First-principles data

Compound & System & Functional & Remark & Result \\
\hline
amorphous multicomponent oxide with In, Ga and Zn cations in a mole ratio of 5:1:6 & O atom (bonded to 2 In and 1 Ga; 3.86 Å from the defect) at an O vacancy holding one H (charge -1; as H on metal; the missing O was bonded to 1 In, 1 Ga and 1 Zn; nearest metals Ga at 1.8 Å, Zn at 2.1 Å, In at 2.7 Å, In at 3.0 Å and Zn at 3.0 Å) & HSE06 on r2SCAN geometries & such values missed their lab check; a learned potential made the glass; it may ionize in a larger cell; metals trap two of the electrons, and in HSE06 such forms are almost never as stable as charge +1; includes a lasting rearrangement of the glass & quadrupole coupling C_Q of ¹⁷O 4.99 MHz \\
amorphous InGaZnO$_{4}$ generated with a cooling rate of 3 K/ps & O atom (bonded to 1 In, 1 Ga and 2 Zn at 1.84 to 2.36 Å), melt-quench model no. 4, without defects & HSE06 on r2SCAN geometries & such values missed their lab check; a learned potential made the glass & quadrupole coupling C_Q of ¹⁷O -4.05 MHz \\
amorphous Ga-Zn-O with Ga:Zn = 5:1 & O atom (bonded to 2 Ga and 2 Zn; to 2 Ga and 1 Zn without the defect; 3.42 Å from the defect) at an O vacancy holding two H (charge +2; as one H on metal and a hydroxyl; the missing O was bonded to 2 Ga and 2 Zn; nearest metals Ga at 1.8 Å, Zn at 2.2 Å, Ga at 2.3 Å, Zn at 2.5 Å and Ga at 3.2 Å) & HSE06 on r2SCAN geometries & such values missed their lab check; a learned potential made the glass & quadrupole coupling C_Q of ¹⁷O -2.94 MHz \\
amorphous Ga-Zn-O with Ga:Zn = 1:2 & O atom (bonded to 2 Ga and 2 Zn; to 1 Ga and 2 Zn without the defect; 3.59 Å from the defect) at an O vacancy (charge +2; the missing O was bonded to 4 Zn; nearest metals Zn at 2.1 Å, Zn at 2.4 Å, Zn at 2.5 Å, Zn at 2.9 Å and Ga at 3.0 Å) & HSE06 on r2SCAN geometries & such values missed their lab check; a learned potential made the glass; includes a lasting rearrangement of the glass & quadrupole coupling C_Q of ¹⁷O 2.92 MHz \\
amorphous In-Ga-O with In:Ga = 1:5 & O atom (bonded to 1 In and 2 Ga; 2.35 Å from the defect) at an O vacancy (charge +2; the missing O was bonded to 3 Ga; nearest metals Ga at 1.7 Å, Ga at 2.1 Å, Ga at 2.2 Å, Ga at 2.4 Å and Ga at 3.2 Å) & LAK on r2SCAN geometries & such values missed their lab check; a learned potential made the glass & quadrupole coupling C_Q of ¹⁷O 3.67 MHz \\
amorphous In-Ga-Zn oxide (In:Ga:Zn = 3:1:2) & O atom (bonded to 3 In and 1 Zn; 3.83 Å from the defect) at interstitial H (charge +1; as a hydroxyl; nearest metals In at 2.6 Å, In at 2.6 Å, In at 2.7 Å, In at 3.1 Å and In at 3.3 Å) & HSE06 on r2SCAN geometries & such values missed their lab check; a learned potential made the glass; the sign means little, as η is near 1 & quadrupole coupling C_Q of ¹⁷O -1.36 MHz \\
amorphous multicomponent oxide with In, Ga and Zn cations in a mole ratio of 3:1:1 & O atom (bonded to 2 In and 2 Zn at 1.93 to 2.19 Å), melt-quench model no. 3, without defects & r2SCAN with semicore states & such values missed their lab check; a learned potential made the glass & quadrupole coupling C_Q of ¹⁷O -2.39 MHz \\
amorphous multicomponent oxide with In, Ga and Zn cations in a mole ratio of 1:3:6 & O atom (bonded to 1 Ga and 2 Zn; 3.90 Å from the defect) at an O vacancy holding one H (charge +1; as H on metal; the missing O was bonded to 2 Ga and 1 Zn; nearest metals Ga at 1.8 Å, Zn at 2.3 Å, Ga at 2.3 Å, Zn at 3.1 Å and Ga at 3.1 Å) & LAK on r2SCAN geometries & such values missed their lab check; a learned potential made the glass; the sign means little, as η is near 1 & quadrupole coupling C_Q of ¹⁷O -4.25 MHz \\
amorphous multicomponent oxide with In, Ga and Zn cations in a mole ratio of 1:1:4 & O atom (neighbours Zn at 1.98 Å (which has 4 O), Zn at 1.99 Å (4 O), In at 2.19 Å (5 O), In at 2.40 Å (6 O); 2.53 Å from the defect) at interstitial H (charge -1; as H on metal; nearest metals In at 1.8 Å, In at 2.0 Å, Zn at 3.0 Å, Zn at 3.0 Å and Zn at 3.2 Å) & HSE06 on r2SCAN geometries & such values missed their lab check; a learned potential made the glass; usually not the lowest form at this charge; includes a lasting rearrangement of the glass; the sign means little, as η is near 1 & quadrupole coupling C_Q of ¹⁷O 2.85 MHz; field-gradient asymmetry η 0.81 \\
amorphous multicomponent oxide with In, Ga and Zn cations in a mole ratio of 2:3:1 & O atom (bonded to 3 In and 1 Zn; 2.96 Å from the defect) at an O vacancy holding one H (charge +1; as H on metal; the missing O was bonded to 1 In and 2 Ga; nearest metals Ga at 2.0 Å, In at 2.0 Å, Ga at 2.4 Å, Ga at 3.5 Å and Zn at 3.5 Å) & LAK on r2SCAN geometries & such values missed their lab check; a learned potential made the glass & quadrupole coupling C_Q of ¹⁷O 1.12 MHz \\
amorphous multicomponent oxide with In, Ga and Zn cations in a mole ratio of 1:4:1 & O atom (bonded to 4 Ga; 3.11 Å from the defect) at an O vacancy holding two H (charge +2; as one H on metal and a hydroxyl; the missing O was bonded to 3 Ga; nearest metals Ga at 1.8 Å, Ga at 2.4 Å, Ga at 2.8 Å, Ga at 2.9 Å and Ga at 3.1 Å) & HSE06 on r2SCAN geometries & such values missed their lab check; a learned potential made the glass & quadrupole coupling C_Q of ¹⁷O -2.40 MHz \\
amorphous multicomponent oxide with In, Ga and Zn cations in a mole ratio of 1:3:2 & O atom (bonded to 1 In, 1 Ga and 1 Zn at 1.85 to 2.17 Å), melt-quench model no. 7, without defects & r2SCAN with semicore states & such values missed their lab check; a learned potential made the glass & quadrupole coupling C_Q of ¹⁷O 3.38 MHz \\